compound  case  functional  remark  result
Mo substituting for Si at the coincidence interface of tetragonal MoSi2(110) with Si-terminated 3C-SiC(111)  one antisite atom per 0.71 nm², 4:9 coincidence of surface cells, 0.1° rotation, SiC strained by -2% and -2.3%  DFT (r2SCAN)  not checked against measurements; an idealized interface, with no sites tried inside the SiC  fracture-surface segregation energy of an antisite atom in MoSi2, from a bulk substitutional site to the MoSi2 fracture surface, negative if bound -2.99 eV
Cl substituting for Mo at the tetragonal MoSi2(110)/Ta-terminated WC-type TaN(0001) coincidence interface  area per solute 0.71 nm², supercell with 4:9 surface cells, rotation angle 0.1°, in-plane strains in TaN of 2.8% and 2.5%  DFT (r2SCAN)  not checked against measurements; an idealized interface, with no sites tried inside the TaN; the host has moments that may be an artifact; the conductor would break within itself first  free-surface segregation energy E_seg^FS (solute on the TaN fracture surface, referenced to a substitutional site in bulk MoSi2, negative if bound) -8.83 eV